Calculated properties

Crystal; Case; Method; Remark; Result
amorphous SiO2 with 4.1 OH per nm²; "C atom (bonded to 3 H and N; one of 4 alike) of intact adsorbed Hf(NEtMe)4, coverage 0.69 per nm²"; HSE06 ΔSCF on r2SCAN+rVV10 geometries; "not checked against measurements; one small patch, and a learned potential made the glass; the surface is metastable, as it has a lower form; at best metastable, as a reacted form is lower"; core-level C 1s binding-energy shift (relative to C bonded to 3 H and N in gaseous Hf(NEtMe)4, a mean over 4 such atoms) 0.07 eV
amorphous HfO2 with 6.7 F per nm²; C atom (bonded to 2 H, C and Al, and to Hf of the surface) of intact adsorbed AlEt3, coverage 0.84 per nm²; PBEsol ΔSCF on r2SCAN+rVV10 geometries; "not checked against measurements; one small patch, and a learned potential made the glass; the surface is metastable, as it has a lower form"; core-level C 1s binding-energy shift (relative to C bonded to 2 H, C and Al in gaseous AlEt3) -0.22 eV